According to optB88-vdW//rev-vdW-DF2, the MoF$_3$/Mo(110) adsorption system (remark: the same calculation in rev-vdW-DF2 missed its lab check; some starts fell apart, so it may be short-lived) has an adsorption energy (negative if bound) of -4.26 eV and a formation energy (against Mo(s), HF(g) and H2(g)) of -3.09 eV. At the RPBE//r²SCAN+rVV10 level, the reaction Si-H* + MoCl5 → Si-Cl* + MoHCl4 (ligand's swap with surface hydrogen) on H-passivated Si(100)-(2×1), each dimer atom bonded to one H (surface cell area 1.18 nm²) (remark: not checked against measurements) shows an activation barrier (from the adsorbed state) of 0.60 eV, a transition-state energy (relative to the separated reactants) of 1.10 eV, a reverse barrier (from the adsorbed products) of 0.91 eV and an overall barrier (largest rise from any state to a later one, desorption included) of 1.10 eV. At the DFT (LDA) level, wurtzite GaN with Ti on 12.5% of the cation sites and compensating vacancies on 4.17% of the cation sites (stress-free, one quasi-random Ga40Ti6N48 cell) (remark: the same calculation in HSE06 missed its lab check) shows a theoretical band gap (counting any defect levels) of 1.66 eV. At the PBE0-D3(BJ) on r²SCAN+rVV10 geometries level, one NH3 molecule in densified amorphous SiO2 (at one cell's lowest site, centred 1.84 Å from the nearest atom of the undisturbed glass, closest contact H to O 1.84 Å) (remark: not checked against measurements; the glass is a bond-switching model) shows a solution energy (from the free gas, negative if bound) of -0.66 eV.